Computed values

Crystal	Space group	Functional	Result
monoclinic C11H11F2NO3	No. 4	r²SCAN+rVV10 shifted to the HSE06 gap	refractive index at 589 nm in a direction 34° from the a axis 1.59; n_b(589 nm) 1.72; n at 589 nm along the indicatrix axis 33° from the crystallographic c axis 1.77
hexagonal LuAl3C3	No. 194	r²SCAN shifted to the HSE06 gap	ordinary index n_o at 589 nm (E ⊥ c) 3.62; n (E ∥ c, λ = 589 nm) 3.52
SrAg2GeSe2S2	C2	r²SCAN shifted to the HSE06 gap	n_b(589 nm) 2.59; refractive index at 589 nm in a direction 21° from the a axis 2.80; n at 589 nm along the indicatrix axis 23° from the crystallographic c axis 2.86
monoclinic VCl2·2H2O	No. 12	r²SCAN+U+rVV10 shifted to the HSE06 gap	n_b(589 nm) 1.66; refractive index at 589 nm in a direction 35° from the a axis 1.69; n at 589 nm along the indicatrix axis 42° from the crystallographic c axis 1.76
tetragonal NaMnScF6	No. 102	r²SCAN+U shifted to the HSE06 gap	ordinary index n_o at 589 nm (E ⊥ c) 1.46; n (E ∥ c, λ = 589 nm) 1.49
monoclinic Ba3Er2Cu2PtO10	No. 12	r²SCAN shifted to the HSE06 gap	n at 589 nm along the indicatrix axis 45° from the crystallographic c axis 2.06; n_b(589 nm) 2.07; refractive index at 589 nm in a direction 30° from the a axis 2.20
RbSrBO3	P63/mmc	r²SCAN shifted to the HSE06 gap	ordinary index n_o at 589 nm (E ⊥ c) 1.67; n (E ∥ c, λ = 589 nm) 1.65
rhombohedral Bi3ScS6	No. 148	r²SCAN+rVV10 shifted to the HSE06 gap	ordinary index n_o at 589 nm (E ⊥ c) 3.60; n (E ∥ c, λ = 589 nm) 3.34